crystal	space group	functional	remark	highest zone-center phonon frequency [cm-1]
TlZr5	Amm2	PET-OMat-S (machine-learned potential)	without LO-TO splitting	169
Cd6S3Te4Zn	R3m	PET-MAD-S 1.6 (machine-learned potential)	without LO-TO splitting	286